Sr₄Bi₂O [I4mm], Lu on the Sr site (Lu_Sr) by a hydrogen-like model (on r2SCAN+rVV10's band mass) (remark: a hydrogen-like estimate) -> defect's donor level, below the conduction-band bottom 0.01 eV, defect's deepest level, from the nearer band edge 0.01 eV
La3Ga5O12 [Ia-3d], interstitial Co by r2SCAN, against HSE06's band edges -> defect's donor level, below the conduction-band bottom 1.17 eV, defect's acceptor level, above the valence-band top 4.64 eV, defect's deepest level, from the nearer band edge 1.74 eV
arsenic monosulfide [Pbcn], Cl interstitial (Clᵢ) by r2SCAN+rVV10, against HSE06's band edges -> defect's donor level, below the conduction-band bottom 0.54 eV, defect's acceptor level, above the valence-band top 0.67 eV, defect's deepest level, from the nearer band edge 0.54 eV
Li₅TaO₅ [C2/m], Ti on the Ta site (Ti_Ta) by r2SCAN, against HSE06's band edges -> defect's donor level, below the conduction-band bottom 4.48 eV
K₃DyAs₂S₈ [C2/c], Be interstitial (Beᵢ) by r2SCAN+rVV10, against HSE06's band edges (remark: 4f levels left out) -> defect's donor level, below the conduction-band bottom 1.44 eV, defect's acceptor level, above the valence-band top 1.86 eV, defect's deepest level, from the nearer band edge 1.33 eV
bismuth disulfide [C2/m], Zr on the Bi site (Zr_Bi) by a hydrogen-like model (on r2SCAN+rVV10's band mass) (remark: a hydrogen-like estimate) -> defect's donor level, below the conduction-band bottom 0.00 eV, defect's deepest level, from the nearer band edge 0.00 eV
ordered Cd₀.₂Zn₀.₈Te₀.₈Se₀.₂ [Imm2], Cl on the Se site (Cl_Se) by r2SCAN+rVV10, against HSE06's band edges -> defect's donor level, below the conduction-band bottom 0.27 eV, defect's acceptor level, above the valence-band top 1.76 eV, defect's deepest level, from the nearer band edge 0.27 eV
HgBeTe₂ [I4̄2d], Tl on the Hg site (Tl_Hg) by r2SCAN+rVV10, against HSE06's band edges -> defect's donor level, below the conduction-band bottom 0.93 eV, defect's acceptor level, above the valence-band top 1.23 eV, defect's deepest level, from the nearer band edge 0.93 eV
HgCd₂S₃ [Cc], Ge on the S site (Ge_S) by r2SCAN+rVV10, against HSE06's band edges -> defect's donor level, below the conduction-band bottom 0.51 eV, defect's acceptor level, above the valence-band top 1.24 eV, defect's deepest level, from the nearer band edge 0.51 eV
C₂S₂F₄ [Pbca], Sb on the S site (Sb_S) by r2SCAN+rVV10, against HSE06's band edges (remark: relaxed again to a volume 10% smaller than its try's) -> defect's donor level, below the conduction-band bottom 3.66 eV, defect's acceptor level, above the valence-band top 3.80 eV, defect's deepest level, from the nearer band edge 0.90 eV, peak of the defect's emission 3.38 eV, defect's classical barrier to capture 6.83 eV
ZnBeGe₂N₄ [I4̄], Ni on the Ge site (Ni_Ge) by r2SCAN, against HSE06's band edges -> defect's donor level, below the conduction-band bottom 2.82 eV, defect's acceptor level, above the valence-band top 1.54 eV, defect's deepest level, from the nearer band edge 1.54 eV
Be2Sn2AsP3 [C2], Ga on P's site by r2SCAN, against HSE06's band edges -> defect's donor level, below the conduction-band bottom 1.25 eV, defect's acceptor level, above the valence-band top 0.89 eV, defect's deepest level, from the nearer band edge 0.59 eV
ilmenite-type zinc metatitanate, Ni interstitial (Niᵢ) by r2SCAN, against HSE06's band edges -> defect's donor level, below the conduction-band bottom 1.05 eV, defect's deepest level, from the nearer band edge 1.41 eV
ordered Cd₀.₅Zn₀.₅SiP₂ [I4̄], Na on the Cd site (Na_Cd) by r2SCAN, against HSE06's band edges -> defect's donor level, below the conduction-band bottom 1.64 eV, defect's acceptor level, above the valence-band top 0.49 eV, defect's deepest level, from the nearer band edge 0.49 eV
In₂TeSe₄ [I4/m], Ru on the Te site (Ru_Te) by r2SCAN+rVV10, against HSE06's band edges -> defect's donor level, below the conduction-band bottom 1.65 eV, defect's acceptor level, above the valence-band top 1.37 eV, defect's deepest level, from the nearer band edge 0.68 eV
PX-phase lead titanate, Co on the Ti site (Co_Ti) by r2SCAN, against HSE06's band edges -> defect's donor level, below the conduction-band bottom 2.83 eV, defect's acceptor level, above the valence-band top 1.13 eV, defect's deepest level, from the nearer band edge 1.29 eV